formula	case	method	remark	offset of the highest occupied level from that of the polar Pca2_1 phase, aligned at the anions [eV]	conduction-band-minimum shift from the polar Pca21 phase's value, anion-aligned [eV]
centrosymmetric tetragonal P42/nmc ZrO$_{2}$ with Se on 6.25% of the anion positions	no external stress, supercell composition Zr$_{32}$O$_{60}$Se$_{4}$	HSE06 on r2SCAN+rVV10 geometries	not checked against measurements; the tetragonal cell is distorted, and is tetragonal only on average	0.25	0.15
tetragonal (P42/nmc) HfO2 with Mg on 6.25% of the cation sites and W on 6.25% of the cation sites	stress-free, one quasi-random Hf28Mg2W2O64 cell	HSE06 on r2SCAN+rVV10 geometries	not checked against measurements; the tetragonal cell is distorted, and is tetragonal only on average	-0.14	0.28
antipolar Pbca-ZrO$_{2}$ with 3.12% of the host cations replaced by strontium and 6.25% by niobium	fully relaxed Zr$_{29}$Nb$_{2}$SrO$_{64}$ supercell, one special quasi-random structure	HSE06 on r2SCAN+rVV10 geometries	not checked against measurements	-0.02	-0.01
antipolar Pbca-HfO$_{2}$ with 3.12% of the host cations replaced by strontium and 3.12% by tungsten	fully relaxed Hf$_{30}$SrWO$_{64}$ supercell, one special quasi-random structure	HSE06 on r2SCAN+rVV10 geometries	not checked against measurements	0.00	-0.04
antipolar orthorhombic (Pbca) ZrO2 with Y on 12.5% of the cation sites, Ge on 6.25% of the cation sites and compensating vacancies on 3.12% of the O sites	stress-free, one quasi-random Zr26Y4Ge2O62 cell	HSE06 on r2SCAN+rVV10 geometries	not checked against measurements; the polar phase is strongly distorted	-0.10	-0.20
P21/c HfO$_{2}$ co-doped with 3.12% Y on the cation sublattice and 1.56% H on the anion sublattice	fully relaxed Hf$_{31}$YO$_{63}$H supercell, one special quasi-random structure	HSE06 on r2SCAN+rVV10 geometries	not checked against measurements	0.03	-0.21
Ca-doped, O-deficient tetragonal Hf$_{0.25}$Zr$_{0.75}$O$_{2}$ (P42/nmc) with Ca on 3.12% of cation sites and compensating vacancies on 1.56% of O sites	fully relaxed Zr$_{24}$Hf$_{7}$CaO$_{63}$ supercell, one special quasi-random structure	HSE06 on r2SCAN+rVV10 geometries	not checked against measurements	-0.07	0.44
antipolar orthorhombic (Pbca) HfO$_{2}$ where La occupies 6.25% of the cation sites and the O sublattice has 1.56% compensating and 3.12% uncompensated vacancies	fully relaxed Hf$_{30}$La$_{2}$O$_{61}$ supercell, one special quasi-random structure	HSE06 on r2SCAN+rVV10 geometries	not checked against measurements	0.15	0.14